Computed values

Within PBE+D3(BJ), Mg2Cl3Br in P3m1 is found to have a lattice constant a of 3.668 Å, a lattice constant c of 11.88 Å, a density of 2.818 g/cm³ and a mean distance to the nearest neighbour of 2.534 Å.